| Crystal | Space group | Case | Method | Remark | Result | experimental value |
|---|---|---|---|---|---|---|
| HfSiC2 | R3m | -1% uniaxial strain along [0001] | DFT (PBEsol) | - | V/N 13.0 A^3/atom | - |
| Sc4CuAu3 | Im-3m | - | PET-MAD-S 1.6 (machine-learned potential) | - | G_Hill 40.18 GPa; aggregate Young's modulus Y (VRH) 106.2 GPa; frequency of the highest optical mode at Γ in the computed cell 233.1 cm^-1; Poisson's ratio νH in the Hill approximation 0.321; longitudinal sound speed in the polycrystalline material 4.088 km s⁻¹; S-wave velocity of the polycrystalline material 2.098 km s⁻¹ | - |
| WC-type molybdenum mononitride | P-6m2 | - | DFT (PBEsol) | doubtful | formation enthalpy -0.51 eV per atom | MoN (phase not stated): formation enthalpy = -17 kcal/mol |
| ReAl2 | P63/mmc | - | PET-OMat-S (machine-learned potential) | - | formation enthalpy 0.18 eV per atom | - |